DFT results

hexagonal Al2 I1 La2 (space group P6$_{3}$/mmc), neutral interstitial I, 40-atom supercell, referenced to the pure elements by PET-MAD-S 1.6 (machine-learned potential) → defect formation enthalpy ΔH$_{f}$ 0.41 eV
tetragonal ordered HgS$_{0.5}$Se$_{0.5}$ (space group P$\bar{4}$m2), neutral antisite Hg on the S sublattice, 32-atom supercell, referenced to the pure elements by PBEsol → defect formation enthalpy ΔH$_{f}$ 1.79 eV
AlBN2 (space group P3m1), neutral B-on-Al antisite, 36-atom cell, from the pure elements by AM05 → defect formation enthalpy ΔH$_{f}$ -0.36 eV
cubic spinel zinc gallium oxide, neutral O monovacancy, 28-atom supercell, referenced to the pure elements by PBEsol → defect formation enthalpy ΔH$_{f}$ 4.94 eV
Ru2RhNiAl4 (space group R-3m), neutral Ru-on-Rh antisite, 32-atom cell, from the pure elements by PBE → defect formation enthalpy ΔH$_{f}$ 0.79 eV
orthorhombic Ba3 Hf1 O9 Ti2 (space group Cmm2), neutral O monovacancy (next to 1 Hf and 1 Ti), 30-atom supercell, referenced to the pure elements by r2SCAN (remark: doubtful: it includes the strain energy of another functional's geometry) → defect formation enthalpy ΔH$_{f}$ 6.58 eV
hexagonal Nb1 Se4 W1 (space group P$\bar{6}$m2), neutral Se monovacancy (next to 3 Nb), 24-atom supercell, referenced to the pure elements by PET-MAD-S 1.6 (machine-learned potential) (remark: doubtful: it includes the strain energy of another functional's geometry) → defect formation enthalpy ΔH$_{f}$ 2.65 eV
hexagonal Mo1 N2 Zr1 (space group P$\bar{6}$m2), neutral C in an interstitial position, 32-atom supercell, referenced to the pure elements by PBE → defect formation enthalpy ΔH$_{f}$ 1.45 eV
triclinic ordered SnS$_{1.25}$Se$_{0.75}$ (space group P1), neutral S monovacancy (site 5 of 5), 24-atom supercell, referenced to the pure elements by PET-OMat-S (machine-learned potential) (remark: doubtful: it includes the strain energy of another functional's geometry) → defect formation enthalpy ΔH$_{f}$ 1.26 eV
Mg2CdZnTe4 (space group Cm), neutral Te vacancy (next to 1 Cd, 2 Mg and 1 Zn), 32-atom cell, from the pure elements by AM05 (remark: doubtful: it includes the strain energy of another functional's geometry) → defect formation enthalpy ΔH$_{f}$ 3.07 eV
rhombohedral rhodium(III) fluoride (space group R$\bar{3}$c), neutral Rh monovacancy, 32-atom host supercell, Rh-rich regime by PBEsol → defect formation enthalpy ΔH$_{f}$ 3.30 eV
WMo3Te8 (space group Imm2), neutral Mo vacancy (site 1 of 2), 24-atom cell, from the pure elements by rVV10 → defect formation enthalpy ΔH$_{f}$ 2.71 eV
trigonal ordered Ga$_{0.5}$Al$_{0.5}$As (space group P3m1), neutral interstitial Al, referenced to the elemental phases, 36 atoms per supercell, biaxial ε$_{∥}$ = -0.8% in (0001) by r2SCAN (remark: doubtful: it includes the strain energy of another functional's geometry) → defect formation enthalpy ΔH$_{f}$ 2.69 eV
trigonal Br1 Ge1 I1 (space group P3m1), neutral I monovacancy, 27-atom supercell, referenced to the pure elements by PET-OMat-S (machine-learned potential) (remark: doubtful: it includes the strain energy of another functional's geometry) → defect formation enthalpy ΔH$_{f}$ 2.06 eV
trigonal Se1 Te1 W1 (space group P$\bar{3}$m1), neutral antisite Se on the W sublattice, 24-atom supercell, referenced to the pure elements by PBEsol (remark: doubtful: it includes the strain energy of another functional's geometry) → defect formation enthalpy ΔH$_{f}$ 3.21 eV
trigonal Al2 Ga2 N3 P1 (space group P3m1), neutral P monovacancy, 32-atom supercell, referenced to the pure elements by PBEsol → defect formation enthalpy ΔH$_{f}$ 0.07 eV
hexagonal dilithium peroxide (space group P$\bar{6}$2m), neutral Li monovacancy (site 2 of 2), 36-atom host supercell, Li-rich regime by PBE (remark: doubtful: it includes the strain energy of another functional's geometry) → defect formation enthalpy ΔH$_{f}$ 3.09 eV
monoclinic K6 O7 Si2 (space group P2$_{1}$/c), neutral O monovacancy (site 4 of 4), 30-atom supercell, referenced to the pure elements by r2SCAN → defect formation enthalpy ΔH$_{f}$ 6.18 eV
CuAu-type In$_{0.5}$Ga$_{0.5}$As, neutral Li in an interstitial position, 32-atom supercell, referenced to the pure elements by PBEsol (remark: doubtful) → defect formation enthalpy ΔH$_{f}$ -0.10 eV
monoclinic barium disulfide (space group C2/c), neutral Ba monovacancy, 24-atom host supercell, S-rich regime by RPBE (remark: doubtful: it includes the strain energy of another functional's geometry) → defect formation enthalpy ΔH$_{f}$ 1.83 eV
theta-aluminum(III) oxide (space group C2/m), neutral O monovacancy (site 2 of 3), 30-atom host supercell, O-rich regime by MACE-MPA-0 (machine-learned potential) → defect formation enthalpy ΔH$_{f}$ 7.11 eV
Nb1 S3 Se3 W2, neutral Se monovacancy (next to 3 W) in a sheet, 27-atom supercell, referenced to the pure elements by RPBE (remark: doubtful: it includes the strain energy of another functional's geometry) → defect formation enthalpy ΔH$_{f}$ 2.01 eV
NaLiAu2Ge2 (space group Imm2), neutral Li-on-Na antisite, 24-atom cell, from the pure elements by PET-OMat-S (machine-learned potential) → defect formation enthalpy ΔH$_{f}$ -0.22 eV
wurtzite HgS (space group P63mc), neutral Ar interstitial, 36-atom cell, S-rich by r2SCAN+rVV10 (remark: doubtful: it includes the strain energy of another functional's geometry) → defect formation enthalpy ΔH$_{f}$ 2.19 eV